Computed values

r2SCAN meta-GGA predicts that the (11-23) surface of Ga3Al4SbAs6 (space group R3) (remark: may be polar) has a γ_surf of 0.9 J m⁻².

r2SCAN meta-GGA predicts that Ca4O9Ta2 (space group #165) has a formation energy from the elements of -3.3 eV per atom.

r2SCAN+U predicts that Ba2CoO4 (space group #14) has a net spin moment of 0.0 μB per atom.

r2SCAN meta-GGA gives a neutral O vacancy in Lu4MgAl6O16 (space group C2/m) a change in net magnetic moment per vacancy of 0.00 μ_B.

r2SCAN meta-GGA gives LaNiZn (space group #12) a bulk modulus of 61 GPa.

TASK predicts that HfSnO4 (space group P2/c) has a calculated Eg,dir^TASK − Eg,fund^TASK of 0.08 eV.

r2SCAN+U predicts that Ca2O9Ti5 (space group #2) has a largest site-resolved magnetic moment of 1.01 μ_B, a saturation magnetization of 0.00 T and a magnetic energy difference ΔE = E_other − EFM (lowest-energy other order) of -121 meV per magnetic atom.

r2SCAN+rVV10 predicts that SbSe6Ta3 (space group #182) has a shear modulus of 43 GPa and an elastic modulus (E) of 108 GPa.

r2SCAN meta-GGA gives the (11-22) surface of Pd6Ge2Bi (space group P-62m) a ΔE_ads of undissociated H2 at the r²SCAN level of -0.34 eV.

r2SCAN meta-GGA predicts that Ag5Sr2Zn5 (space group #47) has a volumetric mass density of 7.24 g/cm3, an energy above the lowest-energy combination of other phases of 17 meV/atom, a cohesive energy of 2.32 eV per atom and a Fermi-level density of states of 0.39 per eV per atom.

r2SCAN+rVV10 gives GaHfSe3 (space group #12) a volume per atom of 26 Å^3/atom.

BEEF-vdW against the same mixture relaxed again predicts that Ag9Li3Te2 (space group #147) (compare: mixture) has a formation energy from competing phases (BEEF-vdW) of 51 meV/atom.